Simulation summary

Compound	Space group	System	experimental value	Functional	Remark	Result
MgMnO(PO4)	Cc	-	-	r2SCAN+U	-	calculated E$_{g}$ (direct) 1.48 eV
monoclinic InSbSe	Pm	-	-	HSE	-	calculated E$_{g}$ (direct) 1.61 eV
PbTiO4	I41md	-	-	HSE	-	calculated E$_{g}$ (direct) 2.69 eV; density 7.37 g/cm3; energy above the convex hull of competing phases 91 meV atom⁻¹
rhombohedral ScSbTe$_{3}$	R3m	-	-	r2SCANh	-	calculated E$_{g}$ (direct) 1.20 eV; calculated band gap including spin-orbit coupling 0.63 eV; density 5.71 g/cm3; energy above the convex hull of competing phases 18 meV atom⁻¹
TeO3	R-3c	no spin	-	r2SCAN+U	-	calculated E$_{g}$ (direct) 1.98 eV
Mg3Se2S	Cc	-	-	HSE	-	calculated E$_{g}$ (direct) 3.85 eV; calculated band gap including spin-orbit coupling 3.75 eV
UWO5	P2221	-	-	HSE	-	calculated E$_{g}$ (direct) 0.48 eV
GaTiSbO6	P42nm	-	-	HSE	-	calculated E$_{g}$ (direct) 3.43 eV; calculated band gap including spin-orbit coupling 3.43 eV
LiCaBi	Pnma	-	-	HSE	-	calculated E$_{g}$ (direct) 1.10 eV; calculated band gap including spin-orbit coupling 0.52 eV
trigonal HfIn$_{2}$F$_{6}$	P$\bar{3}$m1	-	-	HSE	-	calculated E$_{g}$ (direct) 2.80 eV
triclinic Ga$_{20}$La$_{12}$O$_{47}$Se	P1	-	-	HSE	-	calculated E$_{g}$ (direct) 3.56 eV; calculated band gap including spin-orbit coupling 3.54 eV; density 6.26 g/cm3; energy above the convex hull of competing phases 31 meV atom⁻¹
double perovskite BiLuSr$_{2}$O$_{6}$	-	-	-	HSE	-	calculated E$_{g}$ (direct) 3.90 eV; calculated band gap including spin-orbit coupling 3.59 eV
orthorhombic Dy$_{2}$BaTe$_{4}$	Pnma	-	-	HSE	4f levels left out	calculated E$_{g}$ (direct) 1.41 eV; calculated band gap including spin-orbit coupling 1.18 eV
orthorhombic Al$_{4}$As$_{2}$O$_{9}$	Pbam	-	-	HSE	-	calculated E$_{g}$ (direct) 5.30 eV
triclinic CuAg$_{2}$AsO$_{4}$	P1	-	-	HSE	-	calculated E$_{g}$ (direct) 1.70 eV; calculated band gap including spin-orbit coupling 1.07 eV
monoclinic Al$_{2}$S$_{3}$	Cc	-	Al2S3 (α, P61): band gap 4.1 eV (300 K)	HSE	-	calculated E$_{g}$ (direct) 3.54 eV